{"compound": "amorphous SiO2 with 4.1 OH per nm²", "system": "reaction O-H* + RuCp2 → O-Ru(C5H5)* + CpH (RuCp2 = bis(cyclopentadienyl)ruthenium) at a full inhibitor layer of trimethoxy(propyl)silane (bound by Si(nPr)(OMe)3 + H* → SiC5H13O2* + CH4O; 2.8 per nm²), less one molecule per cell,, 1.45 nm² cell, gas at 10 Pa", "method": "transition-state theory on optB88-vdW//r²SCAN+rVV10", "remark": "not checked against measurements; one patch of a glass that a learned potential made; the slab has a lower form; with estimated vibrations", "Arrhenius E_a of the reaction from the adsorbed state at 250 °C [eV]": 2.35, "base-10 logarithm of the unimolecular rate constant from the adsorbed state in s⁻¹ at 250 °C": -11.1, "log10(k_−1/s⁻¹) for the reverse step at 250 °C": 4.2, "Arrhenius activation energy for product desorption into the gas phase at 250 °C [eV]": 0.99, "log10 of the first-order rate constant for desorption of the gaseous product in s⁻¹ at 250 °C": 8.4, "log10 of the fraction of impinging molecules that react at 250 °C": -19.2}